First-principles data

When the (001) facet of monoclinic Sb2O(SO4)2 (space group No. 15) is calculated with r2SCAN, the E_vac − E_VBM is 7.8 eV.
We ran r2SCAN on the (102) facet of tetragonal Cd4SeS3 (space group No. 121) and found that its E_vac − E_VBM is 6.1 eV.
When the (100) facet of orthorhombic Rb2CdGe (space group No. 63) is calculated with r2SCAN, the E_vac − E_VBM is 1.7 eV.
We ran r2SCAN on the (100) surface of Cs2PaUO6 (space group Fm-3m) and found that its E_vac − E_VBM is 2.5 eV.
When the (10-12) facet of trigonal CoBO3 (space group No. 163) (no spin) is calculated with r2SCAN, the E_vac − E_VBM is 7.1 eV.
We ran r2SCAN on the (0001) surface of Hg3SnO2F6 (space group R-3m) and found that its E_vac − E_VBM is 7.3 eV.
We ran r2SCAN on the (101) facet of monoclinic Ca3LaHfTaO9 (space group No. 14) and found that its E_vac − E_VBM is 5.4 eV.
When the (10-1) surface of Ga4Zr3O12 (space group C2/m) is calculated with r2SCAN, the E_vac − E_VBM is 7.1 eV.
When the (111) facet of cubic CsAlO2 (cesium aluminate) (space group No. 227) is calculated with r2SCAN, the E_vac − E_VBM is 3.0 eV.
We ran r²SCAN+rVV10 on the (11-20) facet of rhombohedral In2Al3BiSb4 (space group No. 160) and found that its E_vac − E_VBM is 4.8 eV.
We ran r2SCAN on the (100) facet of tetragonal AlNbO4 (aluminum niobate) (space group No. 109) and found that its E_vac − E_VBM is 7.8 eV.
When the (100) surface of Ni2SiO4 (space group Pnma) is calculated with r²SCAN+U, the E_vac − E_VBM is 5.6 eV.